First-principles data

gamma-TiAl / DFT (r2SCAN) / density of states within about 0.2 eV of the Fermi level: 0.784 states/eV per atom / mean Fermi velocity: 4.142 10⁵ m/s / energy relative to the P-6m2 structure: -179.3 meV/atom